optB88-vdW run on AgSr₈ in I4/mmm, (100) facet, 6.8 Å thick layer finished: electronic DOS in a window of about ±0.2 eV centered on the Fermi energy = 1.108 states/eV per atom